DFT results

Task: estimate the rev-vdW-DF2 result for the reaction HI* → H* + I* on Ir(111) precovered with 1.9 (Cp) per nm² (1.61 nm² cell) (remark: this method missed its lab check on clean surfaces' barriers; the layer rearranges into a lower form than its reference; the layer has a lower arrangement that the search missed; counts from the reactant's rearranged layer; the top may be too high, as its layer is in a higher form than the reactant's; the saddle is mainly another motion than the bond's breaking).
Answer: barrier height from the adsorbed reactant to the transition state 0.18 eV

Q: What does optB88-vdW//rev-vdW-DF2 give for the reaction Al(N(CH3)2)2Br* → Al(N(CH3)2)Br* + N(CH3)2* on Al-terminated D023-ZrAl3(110) (remark: the same calculation in rev-vdW-DF2 missed its lab check)?
A: The barrier height from the adsorbed reactant to the transition state is 0.69 eV and the transition-state energy referenced to the vapor-phase reactant is -2.37 eV.

Task: estimate the rev-vdW-DF2 result for splitting of CCHC(CC)CC* into CCHCCC* + C2* on the mixed aluminum/ruthenium-terminated RuAl(110) surface (remark: this method missed its lab check).
Answer: barrier height from the adsorbed reactant to the transition state 1.18 eV

Task: estimate the optB88-vdW//rev-vdW-DF2 result for the reaction CH3CH2CH2* → CH3CHCH2* + H* on Pt(111) (remark: the same calculation in rev-vdW-DF2 missed its lab check).
Answer: barrier height from the adsorbed reactant to the transition state 0.68 eV

Task: estimate the optB88-vdW//rev-vdW-DF2 result for the reaction Rh(CH2CHCHCH2)(Cp)* → Rh(CH2CHCCH2)(Cp)* + H* on Rh(211) precovered with 1.7 (Cp) per nm² (1.78 nm² cell) (remark: the same calculation in rev-vdW-DF2 missed its lab check on clean surfaces' barriers; the layer rearranges into a higher form than its reference, and a lower one may exist; the search may have missed a lower arrangement of the layer).
Answer: barrier height from the adsorbed reactant to the transition state 0.81 eV and transition-state energy referenced to the vapor-phase reactant -1.91 eV

Q: What does optB88-vdW//rev-vdW-DF2 give for the reaction Ru(dmpd)2* → Ru(dmpd)* + dmpd* on Ru(10-11) (dmpd: 2,4-dimethylpentadienyl) (remark: the same calculation in rev-vdW-DF2 missed its lab check; the path may rise further; only an estimate, as no saddle converged)?
A: The barrier height from the adsorbed reactant to the transition state is 0.23 eV and the transition-state energy referenced to the vapor-phase reactant is -1.58 eV.

Task: estimate the r2SCAN+rVV10//rev-vdW-DF2 result for the dissociation of adsorbed CHCHNCH into adsorbed CHCHN and CH on the Al-terminated NiAl(100) surface (remark: the same calculation in rev-vdW-DF2 missed its lab check).
Answer: barrier height from the adsorbed reactant to the transition state 0.66 eV

Task: estimate the rev-vdW-DF2 result for dissociation of adsorbed SiH3N(CH3)2 into adsorbed N(CH3)2 and SiH3 on the Si-terminated (112) surface of tetragonal WSi2 carrying 14.5 F atoms per nm² (1.24 nm² cell) (remark: this method missed its lab check on clean surfaces' barriers; the surface itself rearranges; the layer rearranges into a higher form than its reference, and a lower one may exist; the layer has a lower arrangement that the search missed; the barrier may be too high, as the path starts above the reactants' lowest state; may include a further rebuilding of the surface).
Answer: barrier height from the adsorbed reactant to the transition state 2.84 eV

Task: estimate the r2SCAN+rVV10//rev-vdW-DF2 result for the reaction Ta(CH3)3Cl2* → Ta(CH3)2Cl2* + CH3* on Al-terminated Al3Ta(110) precovered with 7.2 CH3 per nm² (1.4 nm² cell) (remark: the same calculation in rev-vdW-DF2 missed its lab check on clean surfaces' barriers; the layer has a lower arrangement that the search missed; the barrier may be too high, as the path starts above the reactants' lowest state; the layer rearranges into a higher form than its reference, and a lower one may exist; a lower path may have been missed; only an estimate, as no saddle converged; DFT didn't follow the whole path).
Answer: barrier height from the adsorbed reactant to the transition state 1.49 eV and transition-state energy referenced to the vapor-phase reactant 1.03 eV

Q: What does RPBE//rev-vdW-DF2 give for the reaction AlH3(N(CH3)3)* → AlH3* + N(CH3)3* on Al-terminated Al3Ti(110) precovered with 6.4 I per nm² (1.4 nm² cell) (remark: an adsorbed state may be short-lived; the layer has a lower arrangement that the search missed; only an estimate, as no saddle converged; the reactant is unbound in this method, so this means little)?
A: The barrier height from the adsorbed reactant to the transition state is 0.44 eV.

Task: estimate the r2SCAN+rVV10//rev-vdW-DF2 result for the elementary step CH2CCHCC* → CH2CCH* + C2* over Al/Cu-terminated η2-CuAl(001) with lattice axes ordered b < c < a (remark: the same calculation in rev-vdW-DF2 missed its lab check; the surface itself rearranges).
Answer: barrier height from the adsorbed reactant to the transition state 1.68 eV

Q: What does RPBE//rev-vdW-DF2 give for the reaction SiBr3N(CH3)2* → SiBr2N(CH3)2* + Br* on Si-terminated Mo5Si3(110) (remark: the reactant is unbound in this method, so this means little)?
A: The barrier height from the adsorbed reactant to the transition state is 0.61 eV.

Task: estimate the rev-vdW-DF2 result for the reaction MoHCp(CO)3* → MoH(CO)3* + (Cp)* on Mo(110) precovered with 9.1 NH per nm² (1.75 nm² cell) (remark: this method missed its lab check on clean surfaces' barriers; an adsorbed state may be short-lived; it may split as it lands; the layer has a lower arrangement that the search missed; the barrier may be far too high, as the path may not begin at the reactant's lowest pose; only an estimate, as no saddle converged).
Answer: barrier height from the adsorbed reactant to the transition state 3.19 eV

Task: estimate the RPBE//rev-vdW-DF2 result for the reaction SiH4* → SiH3* + H* on Si-terminated PtSi(011) (axes b < a < c) precovered with 3.8 CH2CHCH2 per nm² (1.58 nm² cell) (remark: the barrier may be too low, as DFT didn't follow the whole path; the reactant is unbound in this method, so this means little).
Answer: barrier height from the adsorbed reactant to the transition state 1.07 eV

Task: estimate the RPBE//rev-vdW-DF2 result for hydrogen transfer from adsorbed SiH2Br2 to the Si-terminated HfSi(210) surface (b < c < a setting) to form adsorbed SiHBr2 (remark: it probably has a faster way to split).
Answer: barrier height from the adsorbed reactant to the transition state 0.31 eV and transition-state energy referenced to the vapor-phase reactant -0.57 eV

Task: estimate the r2SCAN+rVV10//rev-vdW-DF2 result for the dissociation of adsorbed Al(CH2CHCH2)Cl into adsorbed AlCl and CH2CHCH2 on the Al-terminated Ni2Al3(10-11) surface (remark: the same calculation in rev-vdW-DF2 missed its lab check).
Answer: barrier height from the adsorbed reactant to the transition state 0.83 eV